Simulation summary

We ran r2SCAN ΔSCF on the O atom (of those within 4 Å) whose 1s level changes most at an O vacancy holding one H (charge +1) in amorphous InGaZnO4 of low density (4.75 g/cm³) (remark: not checked against measurements; a learned potential made the glass; without the cell's charged background, about 0.2 eV higher per unit of positive charge; some sites include a lasting rearrangement of the glass) and found that its core-level O 1s binding-energy shift (relative to its element's mean in the defect-free film, mean over 23 sites) is 0.28 eV, its core-level O 1s binding-energy shift (relative to its element's mean in the defect-free film, lowest of 23 sites) is -0.29 eV, its core-level O 1s binding-energy shift (relative to its element's mean in the defect-free film, highest of 23 sites) is 0.83 eV, its core-level O 1s binding-energy shift (relative to its element's mean in the defect-free film, mean over the 3 sites where it's bonded to 2 In and 1 Ga) is 0.33 eV, its core-level O 1s binding-energy shift (relative to its element's mean in the defect-free film, mean over the 3 sites where it's bonded to 2 In, 1 Ga and 1 Zn) is 0.64 eV and its core-level O 1s binding-energy shift (relative to its element's mean in the defect-free film, mean over the 3 sites where it's bonded to 2 In and 1 Zn) is 0.14 eV.